AlSb (F-43m), -1% uniaxial strain along [110] | PBEsol+D3(BJ) | total energy per atom referenced to zero strain 0.711 meV/atom | axial stress under uniaxial loading (tensile positive) -0.813 GPa
tetragonal ZrTa5Pt2 (#115) | r²SCAN | E_form -0.48 eV per atom
rhombohedral AgErS2 (#166) | PBEsol+SOC | magnetic moment 0.68 μB per atom
tetragonal Sc2HfZn (#123) | HSE06 | lowest optical-branch frequency at the BZ center (negative for an imaginary mode) 106.4 cm⁻¹